| Formula | Space group | Case | Theory | Remark | Result |
|---|---|---|---|---|---|
| SiO2 in the amorphous state | - | reaction Si-O + NH3 → Si-NH2 + H-O of one molecule with one Si-O bond, at one 1.63 Å bond picked for a low transition state, with the attacked Si bonded to 4 O, and the leaving O to 2 Si at an angle of 143° to the bond | r²SCAN+rVV10 | this method missed its lab check on reaction energies; a learned potential made the glass | E(product) − E(empty glass) − E(free molecule) -0.37 eV |
| hydroxylated monoclinic HfO2(-111), with 2.3 terminal OH and 2.3 bridging OH per nm² | - | Ta atom (bonded to 5 N, and to O of the surface) of intact adsorbed Ta(NMe2)5, coverage 0.76 per nm² | r²SCAN on r²SCAN+rVV10 geometries | at best metastable, as a reacted form is lower | ground-state q_Bader(Ta) 2.66 e; net Bader charge of the core-ionized tantalum atom, core-hole charge included 2.36 e; change in adsorbate Bader electron population from the ground state to the core-hole state (overestimates electron transfer) 0.15 |
| amorphous InGaZnO4 of low density (4.75 g/cm³) | - | Zn atom (bonded to 4 O; 3.05 Å from the defect) at interstitial H (charge -1; as a hydroxyl; nearest metals Zn at 2.5 Å, In at 2.6 Å, Zn at 2.6 Å, In at 3.0 Å and Zn at 3.0 Å) | DFT (r2SCAN) | not checked against measurements; a learned potential made the glass; it may ionize in a larger cell; metals trap two of the electrons, and in HSE06 such forms are almost never as stable as charge +1; without the cell's charged background, about 0.2 eV higher per unit of positive charge; with the core hole its sign may differ | Zn 1s XPS binding energy shift (initial-state approximation) referenced to the mean of all Zn sites in the defect-free film 0.27 eV; initial-state Zn 1s core-level shift (CLS) from the same atom's binding energy in the pristine structure 0.47 eV |
| molybdenum | Im-3m | interstitial N (N_i), under 1 bar each of NH3 and H2, if no compound forms | RPBE on rescaled r²SCAN geometries | the same calculation in r2SCAN missed its lab check on heats of solution | base-10 logarithm of the solid solubility of nitrogen at 100 °C in atoms per matrix atom -17.9; base-10 logarithm of the solid solubility of nitrogen at 400 °C in atoms per matrix atom -9.1; base-10 logarithm of the solid solubility of nitrogen at 800 °C in atoms per matrix atom -4.8 |